Simulation summary

Formula & Symmetry & System & Functional & Remark & Result \\
\hline
gas-phase dissociative ionization e⁻ + Te(NHMe)2 → Te(NHMe)⁺ + NHMe + 2 e⁻ & - & - & ωB97M-V//ωB97X-D3(BJ) & not checked against measurements; a ground state's spin is unsure; spin-contaminated & thermochemical onset at 0 K 9.78 eV \\
Si-terminated fluorite NiSi2(111) with an ordered adlayer of one O atom per primitive surface cell & - & as-cut d$_{12}$ = 0.78 Å, second layer (Ni), 1x1 surface unit cell & r2SCAN + Boltzmann transport & this method missed its lab check on pure metals; the layer's order was imposed; the layer has no moiré or disorder to scatter from & diffusivity of surface scattering, 1 - p (0 if perfectly specular) 0.527; thickness-normalized surface resistivity contribution, Δρ·t per surface, thick film 15.98 μΩ cm nm \\
non-crystalline In-Ga oxide of metal composition In:Ga = 1:1 & - & O atom (bonded to 1 In and 3 Ga; 2.99 Å from the defect) at interstitial H (charge +1; as a hydroxyl; nearest metals Ga at 2.4 Å, In at 2.6 Å, In at 2.6 Å, In at 2.9 Å and In at 3.2 Å) & LAK on r2SCAN geometries & such values missed their lab check; a learned potential made the glass & ¹⁷O quadrupolar coupling constant C_Q -2.14 MHz \\
WSi$_{2}$ & I4/mmm, #139 & C11b-type, sheared along [1-11] on the (110) plane, remaining stresses relaxed to zero & DFT-r2SCAN & - & shear stress (true) at 21% applied shear strain 30.1 GPa; shear stress (true) at 24.5% applied shear strain 30.7 GPa; shear stress (true) at 28% applied shear strain 29.9 GPa \\
antiparallel bilayer of ZrS2 on H-MoTe2 midway between AbA BaC and AbA CbA stacking & - & stacking sequence read from the bottom up, capital letters denote anions, lattice-matched by strain & optB86b-vdW & not checked against measurements; rough, as the gap is nearly or fully closed; sensitive to the choice of valence shells & energy relative to AbA BaC stacking 6.27 meV per unit cell; vdW gap d$_{vdW}$ (atomic plane to atomic plane) 3.261 Å \\
a 3-layer stack of MoS2 in AbA BcB AbA stacking & - & sites lettered from the bottom, anions in capitals, doped by two symmetric gates, carriers at 300 K, atoms held fixed, steps are vacuum above minus below, each extrapolated to the plane midway between the outermost atoms & rev-vdW-DF2 with spin-orbit coupling & the same calculation in r2SCAN+rVV10 missed its lab check & potential step ΔV at 3×10¹³ cm⁻² hole doping 0.0 mV; potential step ΔV at 1×10¹³ cm⁻² hole doping 0.0 mV; potential step ΔV at 0.3×10¹³ cm⁻² hole doping 0.0 mV; potential step at zero carrier density 0.0 mV; potential step ΔV at 0.3×10¹³ cm⁻² electron doping 0.0 mV; potential step ΔV at 1×10¹³ cm⁻² electron doping 0.0 mV \\
gaseous tetrakis(isocyanato)silane (Si(NCO)4) & - & O atom (bonded to C; one of 4 alike), isolated molecular species & RPBE ΔSCF on r2SCAN+rVV10 geometries & - & O 1s core ionization energy (vacuum-level reference, calibrated using one measured peak) 539.94 eV; O 1s BE shift from O with 2 bonded H neighbors in H$_{2}$O vapor 0.04 eV \\
zeta-Nb$_{2}$O$_{5}$ & - & Cl interstitial, μ$_{i}$ = μ$_{i}$(pure element) for every species & DFT-HSE06 & a lower state may be missing; an unsure finite-size correction; not checked against measurements & formation energy at the VBM for charge state +5 -5.12 eV \\
β-Si3N4 & P63/m & Pb on Si's site, net spin 1 μB at charge -1 and 0 μB at charge -2 & DD-r2SCAN & one charge is never the lowest (negative U); it has rearranged away from the named sites; one vibration describes it poorly; such values missed their lab check & Huang–Rhys factor in charge state -1, starting from the geometry of charge state -2 52; 1D effective phonon energy ħΩ, charge -1, -1/-2 CCD 20 meV; Huang–Rhys factor in charge state -2, starting from the geometry of charge state -1 180; 1D effective phonon energy ħΩ, charge -2, -1/-2 CCD 15 meV; 0 K emission peak width (FWHM) for capture of a VBM hole by the -2 charge state 0.40 eV \\
clean Ru(0001) surface & - & C atom (bonded to 3 C and Ru; one of 2 alike) of intact adsorbed tricarbonyl(2,3-dimethylbutadiene)ruthenium, coverage 0.99 × 10¹⁴ cm⁻² & RPBE ΔSCF on r2SCAN+rVV10 geometries & not checked against measurements; at best metastable, as a reacted form is lower; a charge-transfer final state, so the main line may lie higher & core-level C 1s binding-energy shift (relative to C bonded to 3 C and Ru in gaseous Ru(dmbd)(CO)3, after adding the adsorbate-free surface's work function) -1.22 eV \\
freestanding (-111)-oriented monoclinic ZrO$_{2}$ (P21/c) thin film with a thickness of 6 cation layers & - & bare, doped with 1 Ti for Zr per 44 Å² cell, dopants in the outermost cation layer & r2SCAN+rVV10 & not checked against measurements; the k-mesh can miss a band edge & ionization potential (IP) at the face nearest the dopants 7.05 eV; ionisation energy of the far face 6.85 eV; E$_{vac}$ − E$_{CBM}$ at the surface near the dopants 3.52 eV; χ (surface far from the dopants) 3.31 eV; computed band gap (counting any surface states) 3.54 eV \\
adsorbate-free amorphous HfO$_{2}$ & - & etch step *HfF + HF(g) → *HfF-F + H (on 1 O) (HF splitting its H-F bond; once the site has reacted with 1 HF), surface area of 1.19 nm² per cell & transition-state theory on RPBE//r2SCAN+rVV10 & not checked against measurements; one patch of a glass that a learned potential made & base-10 logarithm of the forward rate per unoccupied site in s⁻¹, from the gas at 1 Torr, 25 °C -4.5; base-10 logarithm of the forward rate per unoccupied site in s⁻¹, from the gas at 1 Torr, 250 °C -1.5; base-10 logarithm of the forward rate per unoccupied site in s⁻¹, from the gas at 1 Torr, 600 °C 0.1; log10 k (k in s⁻¹) at 25 °C, starting from the adsorbed state 3.1 \\
amorphous Al2O3 with 7.2 OH per nm² & - & Mo(CO)6 adsorbed on a full inhibitor layer of 1,3-dimethylimidazol-2-ylidene (bound by IMe → IMe*; 0.9 per nm²), 1.11 nm² cell & transition-state theory on HSE06-D3(BJ)//r2SCAN+rVV10 & not checked against measurements; one patch of a glass that a learned potential made; the slab has a lower form; with estimated vibrations & activation energy of non-dissociative desorption at 250 °C (Arrhenius) 0.82 eV; log10[k$_{des}$,mol (s⁻¹)] at 150 °C 6.7; log10[k$_{des}$,mol (s⁻¹)] at 250 °C 8.6; log10[k$_{des}$,mol (s⁻¹)] at 350 °C 9.8 \\
chromium atom replacing molybdenum in a free-standing 2H-MoTe$_{2}$ monolayer & - & - & r2SCAN+rVV10 & not checked against measurements & ΔH$_{f}$ of the neutral defect from bcc Cr and bcc Mo 0.68 eV \\
freestanding ZrO$_{2}$ membrane with (100) faces and 6 cation layers, derived from the antipolar orthorhombic Pbca polymorph & - & Miller indices referred to a 10.1 × 5.3 × 5.1 Å cell, 2 HF adsorbed per 27 Å² surface cell on each side & r2SCAN+rVV10 & not checked against measurements & separation of cation layers 1 and 2 (layer 1 outermost, mean of the two faces) 2.324 Å; separation of cation layers 2 and 3 (layer 1 outermost, mean of the two faces) 2.709 Å; separation of cation layers 3 and 4 (layer 1 outermost, mean of the two faces) 2.327 Å \\
single Hf_Ir defect on a site 2.2 Å under the stepped (211) surface of Ir & - & - & RPBE on rescaled rev-vdW-DF2 geometries & the same calculation in rev-vdW-DF2 missed its lab check on pure metals & ΔE$_{sub}$ (Hf from Hf(s), Ir to Ir(s)) -2.72 eV; seg. energy (ref. like site at depth 4.6 Å, negative favors this site) -0.58 eV \\